Simulation summary

gaseous SiH3(dmp), name: (3-dimethylaminopropyl)silane; G0W0@ωB97X-D3(BJ)//ωB97X-D3(BJ) (remark: not checked against measurements); binding energy of occupied level 16 (counted from the highest, with levels of like energy grouped): 20.5 eV; binding energy of occupied level 17 (counted from the highest, with levels of like energy grouped): 22.4 eV; binding energy of occupied level 18 (counted from the highest, with levels of like energy grouped): 23.1 eV; binding energy of occupied level 19 (counted from the highest, with levels of like energy grouped): 24.8 eV; binding energy of occupied level 20 (counted from the highest, with levels of like energy grouped): 28.7 eV
gaseous SiH(NsBu2), name: (di-sec-butylamido)hydridosilicon; G0W0@ωB97X-D3(BJ)//ωB97X-D3(BJ) (remark: not checked against measurements); binding energy of occupied level 16 (counted from the highest, with levels of like energy grouped): 21.0 eV; binding energy of occupied level 17 (counted from the highest, with levels of like energy grouped): 23.3 eV; binding energy of occupied level 18 (counted from the highest, with levels of like energy grouped): 24.3 eV; binding energy of occupied level 19 (counted from the highest, with levels of like energy grouped): 25.4 eV; binding energy of occupied level 20 (counted from the highest, with levels of like energy grouped): 27.9 eV